Relaxed structures from a DFT study of an adlayer of BH on Rh(100)

They can include metastable forms and reference structures, such as a clean host or a free molecule. Learned potentials proposed many of the starting structures, and made any amorphous part.

A slab (B9H9Rh80), relaxed in rev-vdW-DF2 with the first 48 atoms held:
98
Lattice="10.7803 0 0 0 10.7803 0 0 0 25" pbc="T T F"
Rh 0 0 6
Rh 2.695 0 6
Rh 5.39 0 6
Rh 8.085 0 6
Rh 0 2.695 6
Rh 2.695 2.695 6
Rh 5.39 2.695 6
Rh 8.085 2.695 6
Rh 0 5.39 6
Rh 2.695 5.39 6
Rh 5.39 5.39 6
Rh 8.085 5.39 6
Rh 0 8.085 6
Rh 2.695 8.085 6
Rh 5.39 8.085 6
Rh 8.085 8.085 6
Rh 1.347 1.347 7.906
Rh 4.043 1.347 7.906
Rh 6.738 1.347 7.906
Rh 9.433 1.347 7.906
Rh 1.347 4.043 7.906
Rh 4.043 4.043 7.906
Rh 6.738 4.043 7.906
Rh 9.433 4.043 7.906
Rh 1.347 6.738 7.906
Rh 4.043 6.738 7.906
Rh 6.738 6.738 7.906
Rh 9.433 6.738 7.906
Rh 1.347 9.433 7.906
Rh 4.043 9.433 7.906
Rh 6.738 9.433 7.906
Rh 9.433 9.433 7.906
Rh 0 0 9.811
Rh 2.695 0 9.811
Rh 5.39 0 9.811
Rh 8.085 0 9.811
Rh 0 2.695 9.811
Rh 2.695 2.695 9.811
Rh 5.39 2.695 9.811
Rh 8.085 2.695 9.811
Rh 0 5.39 9.811
Rh 2.695 5.39 9.811
Rh 5.39 5.39 9.811
Rh 8.085 5.39 9.811
Rh 0 8.085 9.811
Rh 2.695 8.085 9.811
Rh 5.39 8.085 9.811
Rh 8.085 8.085 9.811
Rh 9.456 1.325 11.745
Rh 1.35 1.352 11.728
Rh 4.045 1.352 11.652
Rh 6.747 1.355 11.726
Rh 1.346 4.05 11.692
Rh 4.039 4.031 11.721
Rh 6.732 4.047 11.67
Rh 9.418 4.028 11.72
Rh 1.346 6.74 11.72
Rh 4.061 6.723 11.724
Rh 6.753 6.741 11.73
Rh 9.439 6.738 11.663
Rh 1.344 9.434 11.686
Rh 4.041 9.448 11.721
Rh 6.715 9.417 11.708
Rh 9.421 9.438 11.718
Rh 2.739 0.034 13.625
Rh 5.352 0.036 13.618
Rh 2.745 2.671 13.629
Rh 5.369 2.653 13.628
Rh 8.095 2.691 13.634
Rh 8.126 5.408 13.627
Rh 8.124 8.046 13.623
Rh 10.741 0.04 13.698
Rh 8.121 0.063 13.692
Rh 10.724 2.674 13.693
Rh 2.675 5.411 13.719
Rh 5.371 5.377 13.676
Rh 10.759 5.433 13.674
Rh 10.755 8.044 13.676
Rh 2.654 8.086 13.688
Rh 5.394 8.112 13.718
B 1.339 3.981 14.38
B 6.764 4.017 14.388
B 1.333 9.504 14.385
B 6.784 9.477 14.362
B 4.067 6.756 14.497
B 4.055 1.344 14.738
B 9.401 1.385 14.829
B 1.314 6.735 14.847
B 9.375 6.727 14.771
H 0.57 3.236 15.224
H 5.965 4.761 15.204
H 0.558 10.231 15.235
H 7.524 10.212 15.225
H 4.744 7.659 15.277
H 4.033 1.366 15.951
H 9.376 1.405 16.034
H 1.294 6.749 16.048
H 9.311 6.748 15.98

A slab (B9H9Rh80), relaxed in rev-vdW-DF2 with the first 48 atoms held:
98
Lattice="10.7803 0 0 0 10.7803 0 0 0 25" pbc="T T F"
Rh 0 0 6
Rh 2.695 0 6
Rh 5.39 0 6
Rh 8.085 0 6
Rh 0 2.695 6
Rh 2.695 2.695 6
Rh 5.39 2.695 6
Rh 8.085 2.695 6
Rh 0 5.39 6
Rh 2.695 5.39 6
Rh 5.39 5.39 6
Rh 8.085 5.39 6
Rh 0 8.085 6
Rh 2.695 8.085 6
Rh 5.39 8.085 6
Rh 8.085 8.085 6
Rh 1.347 1.347 7.906
Rh 4.043 1.347 7.906
Rh 6.738 1.347 7.906
Rh 9.433 1.347 7.906
Rh 1.347 4.043 7.906
Rh 4.043 4.043 7.906
Rh 6.738 4.043 7.906
Rh 9.433 4.043 7.906
Rh 1.347 6.738 7.906
Rh 4.043 6.738 7.906
Rh 6.738 6.738 7.906
Rh 9.433 6.738 7.906
Rh 1.347 9.433 7.906
Rh 4.043 9.433 7.906
Rh 6.738 9.433 7.906
Rh 9.433 9.433 7.906
Rh 0 0 9.811
Rh 2.695 0 9.811
Rh 5.39 0 9.811
Rh 8.085 0 9.811
Rh 0 2.695 9.811
Rh 2.695 2.695 9.811
Rh 5.39 2.695 9.811
Rh 8.085 2.695 9.811
Rh 0 5.39 9.811
Rh 2.695 5.39 9.811
Rh 5.39 5.39 9.811
Rh 8.085 5.39 9.811
Rh 0 8.085 9.811
Rh 2.695 8.085 9.811
Rh 5.39 8.085 9.811
Rh 8.085 8.085 9.811
Rh 4.045 1.336 11.723
Rh 6.73 1.347 11.672
Rh 9.415 1.334 11.724
Rh 1.34 1.354 11.704
Rh 4.049 4.021 11.704
Rh 9.432 4.046 11.678
Rh 1.358 4.051 11.722
Rh 6.722 4.051 11.738
Rh 1.346 6.738 11.683
Rh 4.063 6.742 11.727
Rh 6.758 6.715 11.686
Rh 9.415 6.757 11.727
Rh 1.354 9.431 11.733
Rh 4.033 9.442 11.658
Rh 6.74 9.418 11.734
Rh 9.463 9.424 11.704
Rh 8.104 2.674 13.608
Rh 0.018 5.371 13.649
Rh 5.365 5.401 13.641
Rh 2.765 8.099 13.626
Rh 5.397 8.072 13.629
Rh 8.065 8.1 13.638
Rh 5.368 10.714 13.626
Rh 8.087 10.75 13.641
Rh 2.711 2.746 13.696
Rh 5.35 2.727 13.683
Rh 10.772 2.732 13.699
Rh 2.705 5.375 13.701
Rh 8.037 5.441 13.697
Rh 10.722 8.112 13.693
Rh 2.76 10.728 13.664
Rh 10.711 10.747 13.673
B 1.362 1.313 14.278
B 6.709 1.326 14.37
B 1.369 6.816 14.383
B 9.348 4.073 14.474
B 6.698 6.774 14.704
B 1.362 4.052 14.843
B 4.103 4.085 14.8
B 4.098 9.39 14.751
B 9.362 9.427 14.779
H 1.347 0.059 14.919
H 5.894 2.04 15.202
H 0.588 7.555 15.225
H 8.606 4.849 15.281
H 6.624 6.837 15.913
H 1.35 4.061 16.044
H 4.129 4.137 16.006
H 4.111 9.367 15.962
H 9.301 9.427 15.987

A slab (B9H9Rh80), relaxed in rev-vdW-DF2 with the first 48 atoms held:
98
Lattice="10.7803 0 0 0 10.7803 0 0 0 25" pbc="T T F"
Rh 0 0 6
Rh 2.695 0 6
Rh 5.39 0 6
Rh 8.085 0 6
Rh 0 2.695 6
Rh 2.695 2.695 6
Rh 5.39 2.695 6
Rh 8.085 2.695 6
Rh 0 5.39 6
Rh 2.695 5.39 6
Rh 5.39 5.39 6
Rh 8.085 5.39 6
Rh 0 8.085 6
Rh 2.695 8.085 6
Rh 5.39 8.085 6
Rh 8.085 8.085 6
Rh 1.347 1.347 7.906
Rh 4.043 1.347 7.906
Rh 6.738 1.347 7.906
Rh 9.433 1.347 7.906
Rh 1.347 4.043 7.906
Rh 4.043 4.043 7.906
Rh 6.738 4.043 7.906
Rh 9.433 4.043 7.906
Rh 1.347 6.738 7.906
Rh 4.043 6.738 7.906
Rh 6.738 6.738 7.906
Rh 9.433 6.738 7.906
Rh 1.347 9.433 7.906
Rh 4.043 9.433 7.906
Rh 6.738 9.433 7.906
Rh 9.433 9.433 7.906
Rh 0 0 9.811
Rh 2.695 0 9.811
Rh 5.39 0 9.811
Rh 8.085 0 9.811
Rh 0 2.695 9.811
Rh 2.695 2.695 9.811
Rh 5.39 2.695 9.811
Rh 8.085 2.695 9.811
Rh 0 5.39 9.811
Rh 2.695 5.39 9.811
Rh 5.39 5.39 9.811
Rh 8.085 5.39 9.811
Rh 0 8.085 9.811
Rh 2.695 8.085 9.811
Rh 5.39 8.085 9.811
Rh 8.085 8.085 9.811
Rh 4.042 1.348 11.691
Rh 6.74 1.346 11.726
Rh 9.431 1.345 11.691
Rh 1.344 1.355 11.732
Rh 1.355 4.035 11.666
Rh 6.74 4.035 11.676
Rh 4.041 4.065 11.731
Rh 9.44 4.059 11.731
Rh 1.347 6.744 11.74
Rh 4.042 6.737 11.664
Rh 6.736 6.734 11.75
Rh 9.431 6.735 11.662
Rh 4.032 9.411 11.73
Rh 6.736 9.436 11.672
Rh 9.433 9.405 11.731
Rh 1.333 9.464 11.698
Rh 0.016 2.765 13.629
Rh 0 5.398 13.634
Rh 2.686 5.399 13.636
Rh 5.389 5.384 13.647
Rh 8.084 5.378 13.646
Rh 0.002 8.066 13.638
Rh 2.687 8.075 13.638
Rh 5.388 8.089 13.643
Rh 8.083 8.082 13.647
Rh 5.434 2.722 13.68
Rh 8.058 2.703 13.698
Rh 2.651 2.767 13.656
Rh 0.025 10.713 13.679
Rh 2.661 10.711 13.66
Rh 5.426 10.756 13.682
Rh 8.034 10.756 13.672
B 9.491 1.35 14.333
B 4.016 1.353 14.255
B 4.036 6.737 14.604
B 9.431 6.731 14.609
B 1.334 4.11 14.722
B 6.743 4.119 14.729
B 1.35 9.356 14.744
B 6.735 9.352 14.721
B 6.741 1.349 14.83
H 2.777 1.347 14.912
H 10.191 0.547 15.197
H 4.079 6.738 15.823
H 9.386 6.729 15.828
H 1.306 4.16 15.934
H 6.736 4.251 15.935
H 6.763 9.228 15.928
H 6.738 1.338 16.032
H 1.367 9.248 15.951

A slab (B9H9Rh80), relaxed in rev-vdW-DF2 with the first 48 atoms held:
98
Lattice="10.7803 0 0 0 10.7803 0 0 0 25" pbc="T T F"
Rh 0 0 6
Rh 2.695 0 6
Rh 5.39 0 6
Rh 8.085 0 6
Rh 0 2.695 6
Rh 2.695 2.695 6
Rh 5.39 2.695 6
Rh 8.085 2.695 6
Rh 0 5.39 6
Rh 2.695 5.39 6
Rh 5.39 5.39 6
Rh 8.085 5.39 6
Rh 0 8.085 6
Rh 2.695 8.085 6
Rh 5.39 8.085 6
Rh 8.085 8.085 6
Rh 1.347 1.347 7.906
Rh 4.043 1.347 7.906
Rh 6.738 1.347 7.906
Rh 9.433 1.347 7.906
Rh 1.347 4.043 7.906
Rh 4.043 4.043 7.906
Rh 6.738 4.043 7.906
Rh 9.433 4.043 7.906
Rh 1.347 6.738 7.906
Rh 4.043 6.738 7.906
Rh 6.738 6.738 7.906
Rh 9.433 6.738 7.906
Rh 1.347 9.433 7.906
Rh 4.043 9.433 7.906
Rh 6.738 9.433 7.906
Rh 9.433 9.433 7.906
Rh 0 0 9.811
Rh 2.695 0 9.811
Rh 5.39 0 9.811
Rh 8.085 0 9.811
Rh 0 2.695 9.811
Rh 2.695 2.695 9.811
Rh 5.39 2.695 9.811
Rh 8.085 2.695 9.811
Rh 0 5.39 9.811
Rh 2.695 5.39 9.811
Rh 5.39 5.39 9.811
Rh 8.085 5.39 9.811
Rh 0 8.085 9.811
Rh 2.695 8.085 9.811
Rh 5.39 8.085 9.811
Rh 8.085 8.085 9.811
Rh 1.346 1.336 11.718
Rh 9.435 1.32 11.745
Rh 4.031 1.355 11.658
Rh 6.732 1.353 11.719
Rh 1.351 4.046 11.712
Rh 4.051 4.032 11.71
Rh 9.424 4.029 11.717
Rh 6.734 4.055 11.702
Rh 1.357 6.741 11.712
Rh 4.057 6.719 11.697
Rh 9.439 6.733 11.673
Rh 6.736 6.755 11.722
Rh 1.354 9.422 11.704
Rh 4.052 9.441 11.713
Rh 6.733 9.429 11.691
Rh 9.426 9.431 11.72
Rh 2.752 0.015 13.623
Rh 5.347 0.028 13.617
Rh 5.365 2.64 13.627
Rh 5.34 5.451 13.633
Rh 8.122 8.037 13.631
Rh 5.367 8.085 13.597
Rh 10.733 0.027 13.689
Rh 8.1 0.052 13.687
Rh 2.763 2.627 13.658
Rh 8.1 2.705 13.71
Rh 10.711 2.668 13.724
Rh 2.708 5.432 13.652
Rh 8.138 5.413 13.677
Rh 10.762 8.017 13.681
Rh 2.705 8.063 13.655
Rh 10.751 5.408 13.758
B 1.407 4.011 14.252
B 6.662 4.067 14.328
B 6.735 9.429 14.312
B 1.357 9.472 14.319
B 4.079 1.315 14.783
B 1.419 6.753 14.802
B 9.371 6.792 14.832
B 9.396 1.306 14.866
H 1.417 2.764 14.931
B 9.39 4.049 14.861
H 5.899 4.838 15.175
H 0.582 10.194 15.194
H 7.491 10.178 15.181
H 4.087 1.303 15.992
H 1.474 6.756 16.008
H 9.32 6.871 16.036
H 9.401 1.302 16.07
H 9.409 4.056 16.063

A slab (B12H12Rh80), relaxed in rev-vdW-DF2 with the first 48 atoms held:
104
Lattice="10.7803 0 0 0 10.7803 0 0 0 25" pbc="T T F"
Rh 0 0 6
Rh 2.695 0 6
Rh 5.39 0 6
Rh 8.085 0 6
Rh 0 2.695 6
Rh 2.695 2.695 6
Rh 5.39 2.695 6
Rh 8.085 2.695 6
Rh 0 5.39 6
Rh 2.695 5.39 6
Rh 5.39 5.39 6
Rh 8.085 5.39 6
Rh 0 8.085 6
Rh 2.695 8.085 6
Rh 5.39 8.085 6
Rh 8.085 8.085 6
Rh 1.347 1.347 7.906
Rh 4.043 1.347 7.906
Rh 6.738 1.347 7.906
Rh 9.433 1.347 7.906
Rh 1.347 4.043 7.906
Rh 4.043 4.043 7.906
Rh 6.738 4.043 7.906
Rh 9.433 4.043 7.906
Rh 1.347 6.738 7.906
Rh 4.043 6.738 7.906
Rh 6.738 6.738 7.906
Rh 9.433 6.738 7.906
Rh 1.347 9.433 7.906
Rh 4.043 9.433 7.906
Rh 6.738 9.433 7.906
Rh 9.433 9.433 7.906
Rh 0 0 9.811
Rh 2.695 0 9.811
Rh 5.39 0 9.811
Rh 8.085 0 9.811
Rh 0 2.695 9.811
Rh 2.695 2.695 9.811
Rh 5.39 2.695 9.811
Rh 8.085 2.695 9.811
Rh 0 5.39 9.811
Rh 2.695 5.39 9.811
Rh 5.39 5.39 9.811
Rh 8.085 5.39 9.811
Rh 0 8.085 9.811
Rh 2.695 8.085 9.811
Rh 5.39 8.085 9.811
Rh 8.085 8.085 9.811
Rh 1.342 1.347 11.712
Rh 4.038 1.346 11.699
Rh 6.735 1.347 11.703
Rh 9.43 1.345 11.7
Rh 1.349 4.033 11.678
Rh 6.741 4.035 11.671
Rh 4.047 4.063 11.721
Rh 9.432 4.056 11.71
Rh 1.347 6.738 11.716
Rh 4.038 6.741 11.674
Rh 6.736 6.736 11.727
Rh 9.436 6.73 11.675
Rh 1.347 9.446 11.69
Rh 4.043 9.417 11.711
Rh 6.739 9.444 11.679
Rh 9.427 9.404 11.721
Rh 2.638 2.775 13.645
Rh 5.392 5.394 13.649
Rh 8.074 8.065 13.648
Rh 0.047 10.698 13.648
Rh 5.445 2.72 13.667
Rh 8.061 2.722 13.735
Rh 0.008 2.766 13.675
Rh 2.669 5.415 13.671
Rh 8.102 5.372 13.677
Rh 10.779 5.396 13.734
Rh 0.021 8.047 13.675
Rh 2.692 8.071 13.735
Rh 5.371 8.093 13.671
Rh 2.67 10.698 13.705
Rh 5.404 10.744 13.737
Rh 8.013 10.741 13.701
B 9.488 1.317 14.245
B 4.008 1.402 14.244
B 4.085 6.683 14.713
B 9.384 6.784 14.715
B 6.719 1.357 14.847
B 1.399 4.054 14.829
B 6.688 4.131 14.768
B 9.438 4.071 14.849
B 6.766 9.325 14.787
B 1.297 9.415 14.839
H 9.513 0.092 14.941
H 2.794 1.43 14.934
B 1.346 6.732 14.852
B 4.044 9.378 14.854
H 4.218 6.558 15.913
H 9.262 6.902 15.917
H 6.739 1.361 16.049
H 1.423 4.011 16.033
H 6.605 4.244 15.97
H 6.846 9.209 15.987
H 1.234 9.431 16.043
H 9.424 4.057 16.051
H 1.345 6.73 16.054
H 4.057 9.411 16.055

A slab (B12H12Rh80), relaxed in rev-vdW-DF2 with the first 48 atoms held:
104
Lattice="10.7803 0 0 0 10.7803 0 0 0 25" pbc="T T F"
Rh 0 0 6
Rh 2.695 0 6
Rh 5.39 0 6
Rh 8.085 0 6
Rh 0 2.695 6
Rh 2.695 2.695 6
Rh 5.39 2.695 6
Rh 8.085 2.695 6
Rh 0 5.39 6
Rh 2.695 5.39 6
Rh 5.39 5.39 6
Rh 8.085 5.39 6
Rh 0 8.085 6
Rh 2.695 8.085 6
Rh 5.39 8.085 6
Rh 8.085 8.085 6
Rh 1.347 1.347 7.906
Rh 4.043 1.347 7.906
Rh 6.738 1.347 7.906
Rh 9.433 1.347 7.906
Rh 1.347 4.043 7.906
Rh 4.043 4.043 7.906
Rh 6.738 4.043 7.906
Rh 9.433 4.043 7.906
Rh 1.347 6.738 7.906
Rh 4.043 6.738 7.906
Rh 6.738 6.738 7.906
Rh 9.433 6.738 7.906
Rh 1.347 9.433 7.906
Rh 4.043 9.433 7.906
Rh 6.738 9.433 7.906
Rh 9.433 9.433 7.906
Rh 0 0 9.811
Rh 2.695 0 9.811
Rh 5.39 0 9.811
Rh 8.085 0 9.811
Rh 0 2.695 9.811
Rh 2.695 2.695 9.811
Rh 5.39 2.695 9.811
Rh 8.085 2.695 9.811
Rh 0 5.39 9.811
Rh 2.695 5.39 9.811
Rh 5.39 5.39 9.811
Rh 8.085 5.39 9.811
Rh 0 8.085 9.811
Rh 2.695 8.085 9.811
Rh 5.39 8.085 9.811
Rh 8.085 8.085 9.811
Rh 4.041 1.342 11.711
Rh 6.732 1.346 11.686
Rh 9.423 1.339 11.7
Rh 1.339 1.352 11.707
Rh 1.356 4.05 11.7
Rh 4.053 4.026 11.707
Rh 9.431 4.044 11.682
Rh 6.726 4.052 11.714
Rh 1.348 6.741 11.687
Rh 4.055 6.735 11.708
Rh 6.754 6.72 11.704
Rh 9.421 6.748 11.712
Rh 1.353 9.429 11.712
Rh 4.035 9.437 11.671
Rh 6.741 9.42 11.709
Rh 9.457 9.428 11.72
Rh 8.113 2.665 13.638
Rh 0.031 5.353 13.64
Rh 5.338 2.749 13.686
Rh 2.699 2.761 13.687
Rh 2.714 5.389 13.749
Rh 5.357 5.422 13.677
Rh 8.029 5.445 13.7
Rh 2.771 8.09 13.665
Rh 5.398 8.073 13.727
Rh 8.047 8.116 13.676
Rh 10.717 8.118 13.688
Rh 2.761 10.722 13.652
Rh 5.379 10.702 13.664
Rh 10.705 10.761 13.726
Rh 10.762 2.706 13.753
Rh 8.081 10.76 13.753
B 1.414 1.309 14.299
B 6.657 1.374 14.378
B 1.323 6.813 14.38
B 9.354 4.119 14.473
B 4.098 4.042 14.849
B 6.748 6.724 14.817
B 4.037 9.449 14.837
B 9.403 1.339 14.867
B 1.368 4.053 14.865
B 4.075 6.739 14.864
B 6.731 9.396 14.866
B 9.412 9.359 14.861
H 1.426 0.079 14.956
H 5.891 2.105 15.227
H 0.578 7.566 15.229
H 8.618 4.857 15.299
H 6.774 6.697 16.021
H 3.981 9.482 16.041
H 9.413 1.363 16.068
H 4.113 4.027 16.053
H 1.346 4.061 16.067
H 4.055 6.744 16.065
H 9.43 9.334 16.065
H 6.723 9.416 16.067

A slab (B12H12Rh80), relaxed in rev-vdW-DF2 with the first 48 atoms held:
104
Lattice="10.7803 0 0 0 10.7803 0 0 0 25" pbc="T T F"
Rh 0 0 6
Rh 2.695 0 6
Rh 5.39 0 6
Rh 8.085 0 6
Rh 0 2.695 6
Rh 2.695 2.695 6
Rh 5.39 2.695 6
Rh 8.085 2.695 6
Rh 0 5.39 6
Rh 2.695 5.39 6
Rh 5.39 5.39 6
Rh 8.085 5.39 6
Rh 0 8.085 6
Rh 2.695 8.085 6
Rh 5.39 8.085 6
Rh 8.085 8.085 6
Rh 1.347 1.347 7.906
Rh 4.043 1.347 7.906
Rh 6.738 1.347 7.906
Rh 9.433 1.347 7.906
Rh 1.347 4.043 7.906
Rh 4.043 4.043 7.906
Rh 6.738 4.043 7.906
Rh 9.433 4.043 7.906
Rh 1.347 6.738 7.906
Rh 4.043 6.738 7.906
Rh 6.738 6.738 7.906
Rh 9.433 6.738 7.906
Rh 1.347 9.433 7.906
Rh 4.043 9.433 7.906
Rh 6.738 9.433 7.906
Rh 9.433 9.433 7.906
Rh 0 0 9.811
Rh 2.695 0 9.811
Rh 5.39 0 9.811
Rh 8.085 0 9.811
Rh 0 2.695 9.811
Rh 2.695 2.695 9.811
Rh 5.39 2.695 9.811
Rh 8.085 2.695 9.811
Rh 0 5.39 9.811
Rh 2.695 5.39 9.811
Rh 5.39 5.39 9.811
Rh 8.085 5.39 9.811
Rh 0 8.085 9.811
Rh 2.695 8.085 9.811
Rh 5.39 8.085 9.811
Rh 8.085 8.085 9.811
Rh 4.04 1.346 11.697
Rh 6.74 1.346 11.704
Rh 9.434 1.345 11.698
Rh 1.345 1.353 11.712
Rh 1.351 4.035 11.677
Rh 6.744 4.034 11.672
Rh 4.051 4.064 11.72
Rh 9.433 4.054 11.711
Rh 1.347 6.743 11.715
Rh 4.038 6.742 11.675
Rh 6.737 6.734 11.728
Rh 9.435 6.731 11.674
Rh 4.038 9.417 11.71
Rh 6.732 9.438 11.67
Rh 9.423 9.406 11.721
Rh 1.336 9.461 11.708
Rh 2.643 2.779 13.643
Rh 5.393 5.393 13.649
Rh 5.453 2.719 13.668
Rh 8.075 2.714 13.747
Rh 0.007 2.771 13.668
Rh 2.67 5.418 13.669
Rh 8.1 5.372 13.677
Rh 10.778 5.398 13.734
Rh 0.023 8.049 13.671
Rh 2.693 8.073 13.733
Rh 5.372 8.093 13.672
Rh 8.08 8.074 13.651
Rh 0.033 10.702 13.673
Rh 2.672 10.701 13.708
Rh 5.404 10.746 13.734
Rh 8.015 10.76 13.663
B 4.011 1.405 14.243
B 9.487 1.299 14.32
B 4.086 6.684 14.712
B 9.386 6.784 14.708
B 6.737 1.35 14.846
B 1.397 4.056 14.822
B 6.693 4.127 14.766
B 9.435 4.07 14.85
B 6.779 9.344 14.754
B 1.292 9.405 14.844
H 2.798 1.44 14.933
B 1.346 6.733 14.851
B 4.046 9.384 14.85
H 10.188 0.53 15.198
H 4.218 6.562 15.912
H 9.247 6.908 15.908
H 6.735 1.339 16.048
H 1.415 4.002 16.026
H 6.607 4.244 15.967
H 6.892 9.233 15.955
H 1.26 9.414 16.047
H 9.431 4.059 16.052
H 1.347 6.732 16.053
H 4.059 9.413 16.052

A slab (B12H12Rh80), relaxed in rev-vdW-DF2 with the first 48 atoms held:
104
Lattice="10.7803 0 0 0 10.7803 0 0 0 25" pbc="T T F"
Rh 0 0 6
Rh 2.695 0 6
Rh 5.39 0 6
Rh 8.085 0 6
Rh 0 2.695 6
Rh 2.695 2.695 6
Rh 5.39 2.695 6
Rh 8.085 2.695 6
Rh 0 5.39 6
Rh 2.695 5.39 6
Rh 5.39 5.39 6
Rh 8.085 5.39 6
Rh 0 8.085 6
Rh 2.695 8.085 6
Rh 5.39 8.085 6
Rh 8.085 8.085 6
Rh 1.347 1.347 7.906
Rh 4.043 1.347 7.906
Rh 6.738 1.347 7.906
Rh 9.433 1.347 7.906
Rh 1.347 4.043 7.906
Rh 4.043 4.043 7.906
Rh 6.738 4.043 7.906
Rh 9.433 4.043 7.906
Rh 1.347 6.738 7.906
Rh 4.043 6.738 7.906
Rh 6.738 6.738 7.906
Rh 9.433 6.738 7.906
Rh 1.347 9.433 7.906
Rh 4.043 9.433 7.906
Rh 6.738 9.433 7.906
Rh 9.433 9.433 7.906
Rh 0 0 9.811
Rh 2.695 0 9.811
Rh 5.39 0 9.811
Rh 8.085 0 9.811
Rh 0 2.695 9.811
Rh 2.695 2.695 9.811
Rh 5.39 2.695 9.811
Rh 8.085 2.695 9.811
Rh 0 5.39 9.811
Rh 2.695 5.39 9.811
Rh 5.39 5.39 9.811
Rh 8.085 5.39 9.811
Rh 0 8.085 9.811
Rh 2.695 8.085 9.811
Rh 5.39 8.085 9.811
Rh 8.085 8.085 9.811
Rh 1.352 1.349 11.712
Rh 4.041 1.347 11.695
Rh 6.733 1.341 11.702
Rh 9.433 1.35 11.705
Rh 1.341 4.029 11.695
Rh 6.744 4.035 11.667
Rh 4.048 4.063 11.717
Rh 9.433 4.052 11.705
Rh 1.353 6.736 11.711
Rh 4.035 6.744 11.679
Rh 6.716 6.728 11.721
Rh 9.429 6.74 11.695
Rh 1.351 9.448 11.688
Rh 4.05 9.422 11.708
Rh 6.756 9.418 11.698
Rh 9.436 9.429 11.71
Rh 5.38 5.392 13.642
Rh 5.451 2.721 13.669
Rh 8.064 2.721 13.739
Rh 0.023 2.774 13.717
Rh 2.657 2.782 13.654
Rh 8.058 5.331 13.667
Rh 2.675 5.421 13.672
Rh 0.074 8.088 13.666
Rh 2.705 8.074 13.736
Rh 5.359 8.097 13.673
Rh 8.018 8.133 13.676
Rh 0.051 10.707 13.653
Rh 2.681 10.702 13.707
Rh 5.407 10.746 13.733
Rh 8.015 10.77 13.682
Rh 0.019 5.385 13.751
B 4.019 1.401 14.248
B 9.461 1.294 14.251
B 9.382 6.79 14.322
B 4.094 6.681 14.742
B 6.662 4.115 14.803
B 6.732 1.349 14.855
H 10.677 1.258 14.942
H 2.815 1.455 14.945
B 1.433 4.06 14.863
B 9.422 4.067 14.859
B 1.382 6.738 14.867
B 1.31 9.423 14.859
B 4.051 9.38 14.862
B 6.745 9.372 14.854
H 8.629 7.516 15.196
H 4.197 6.578 15.945
H 6.594 4.205 16.006
H 6.729 1.354 16.056
H 1.46 4.02 16.067
H 9.405 4.047 16.061
H 1.366 6.742 16.068
H 4.056 9.416 16.063
H 6.755 9.359 16.057
H 1.268 9.465 16.062

A slab (B16H16Rh80), relaxed in rev-vdW-DF2 with the first 48 atoms held:
112
Lattice="10.7803 0 0 0 10.7803 0 0 0 25" pbc="T T F"
Rh 0 0 6
Rh 2.695 0 6
Rh 5.39 0 6
Rh 8.085 0 6
Rh 0 2.695 6
Rh 2.695 2.695 6
Rh 5.39 2.695 6
Rh 8.085 2.695 6
Rh 0 5.39 6
Rh 2.695 5.39 6
Rh 5.39 5.39 6
Rh 8.085 5.39 6
Rh 0 8.085 6
Rh 2.695 8.085 6
Rh 5.39 8.085 6
Rh 8.085 8.085 6
Rh 1.347 1.347 7.906
Rh 4.043 1.347 7.906
Rh 6.738 1.347 7.906
Rh 9.433 1.347 7.906
Rh 1.347 4.043 7.906
Rh 4.043 4.043 7.906
Rh 6.738 4.043 7.906
Rh 9.433 4.043 7.906
Rh 1.347 6.738 7.906
Rh 4.043 6.738 7.906
Rh 6.738 6.738 7.906
Rh 9.433 6.738 7.906
Rh 1.347 9.433 7.906
Rh 4.043 9.433 7.906
Rh 6.738 9.433 7.906
Rh 9.433 9.433 7.906
Rh 0 0 9.811
Rh 2.695 0 9.811
Rh 5.39 0 9.811
Rh 8.085 0 9.811
Rh 0 2.695 9.811
Rh 2.695 2.695 9.811
Rh 5.39 2.695 9.811
Rh 8.085 2.695 9.811
Rh 0 5.39 9.811
Rh 2.695 5.39 9.811
Rh 5.39 5.39 9.811
Rh 8.085 5.39 9.811
Rh 0 8.085 9.811
Rh 2.695 8.085 9.811
Rh 5.39 8.085 9.811
Rh 8.085 8.085 9.811
Rh 1.347 1.348 11.692
Rh 4.043 1.347 11.692
Rh 6.737 1.348 11.692
Rh 9.433 1.348 11.692
Rh 1.347 4.043 11.692
Rh 4.043 4.043 11.692
Rh 6.738 4.043 11.692
Rh 9.433 4.043 11.692
Rh 1.347 6.738 11.692
Rh 4.043 6.738 11.692
Rh 6.738 6.738 11.692
Rh 9.433 6.738 11.692
Rh 1.347 9.433 11.692
Rh 4.043 9.433 11.692
Rh 6.738 9.433 11.692
Rh 9.433 9.433 11.692
Rh 0 0.002 13.707
Rh 2.695 0.001 13.707
Rh 5.39 0.001 13.707
Rh 8.085 0.002 13.707
Rh 0 2.697 13.707
Rh 2.695 2.696 13.707
Rh 5.39 2.696 13.707
Rh 8.085 2.696 13.707
Rh 0 5.392 13.707
Rh 2.695 5.391 13.707
Rh 5.39 5.392 13.707
Rh 8.085 5.392 13.707
Rh 0 8.087 13.707
Rh 2.695 8.086 13.707
Rh 5.39 8.087 13.707
Rh 8.085 8.087 13.707
B 1.347 1.349 14.844
B 4.042 1.349 14.844
B 6.737 1.349 14.844
B 9.433 1.35 14.844
B 1.347 4.044 14.844
B 4.042 4.044 14.844
B 6.738 4.045 14.844
B 9.433 4.045 14.844
B 1.348 6.74 14.844
B 4.043 6.74 14.844
B 6.738 6.739 14.844
B 9.433 6.74 14.844
B 1.347 9.435 14.844
B 4.042 9.435 14.845
B 6.737 9.434 14.844
B 9.432 9.435 14.844
H 1.347 1.348 16.045
H 4.042 1.348 16.045
H 6.737 1.348 16.045
H 9.432 1.349 16.045
H 1.347 4.043 16.045
H 4.043 4.043 16.045
H 6.737 4.043 16.045
H 9.433 4.044 16.045
H 1.348 6.739 16.045
H 4.043 6.738 16.045
H 6.738 6.738 16.045
H 9.433 6.739 16.045
H 1.347 9.434 16.045
H 4.042 9.433 16.046
H 6.737 9.433 16.045
H 9.432 9.434 16.045
